With MS-B86bl, we obtain for the (101) surface of VMo [P4/nmm] (10.9 Å film) a density of electronic states g(E) within roughly 0.2 eV on either side of the Fermi level of 0.896 states/eV per atom. With r2SCAN+SOC, we obtain for W$_{4}$TaTi(100) surface [Cmmm] (8.9 Å film) (remark: doubtful) a density of electronic states g(E) within roughly 0.2 eV on either side of the Fermi level of 0.740 states/eV per atom.